{"compound": "Y2Mo4Si3C3", "space_group": "C2/c", "method": "DFT-r2SCAN", "average Bader charge of Y [e]": 1.65, "average Bader charge of Mo [e]": 0.88, "average Bader charge of Si [e]": -0.72, "average Bader charge of C [e]": -1.55}
{"compound": "Ti3Ni5P4", "space_group": "Pm", "method": "DFT-r2SCAN", "average Bader charge of Ti [e]": 1.46, "average Bader charge of Ni [e]": -0.03, "average Bader charge of P [e]": -1.05}
{"compound": "Nb2Fe3Ge", "space_group": "P6_3/mmc", "method": "DFT-r2SCAN", "average Bader charge of Nb [e]": 0.86, "average Bader charge of Fe [e]": -0.29, "average Bader charge of Ge [e]": -0.83}
{"compound": "Y2NiRh4B4", "space_group": "Fmmm", "method": "DFT-r2SCAN", "average Bader charge of Y [e]": 1.76, "average Bader charge of Ni [e]": -0.26, "average Bader charge of Rh [e]": -0.59, "average Bader charge of B [e]": -0.23}